Calculated properties

PBEsol predicts that intermetallic LaAu5 (space group P6/mmm) has a basal-plane ρλ of 25.26 10⁻¹⁶ Ω m², a c-axis resistivity scaling figure of merit (ρ0λ) of 8.870 10⁻¹⁶ Ω m², an isotropic Poisson ratio (VRH) of 0.385, a polycrystalline longitudinal sound velocity of 3.402 km s⁻¹, a polycrystalline transverse sound velocity of 1.472 km s⁻¹ and a Debye temperature from elastic constants of 181.0 K.
HSE06 gives Ni2WCu (space group P4/mmm) a calculated band gap of 0.0 eV.
rVV10 predicts that 1T-SnSe2 (space group P-3m1) (+1.12% shear strain between [11-20] and [0001]) (remark: doubtful: it relaxed to a cell whose proportions differ from the given one's by over 8%; without LO-TO splitting) has a maximum zone-center phonon frequency (no LO-TO splitting) of 221 cm-1.
r2SCAN gives YLu3C2F4 (space group Cm) (remark: doubtful) a CBM effective mass of 0.54 m_e.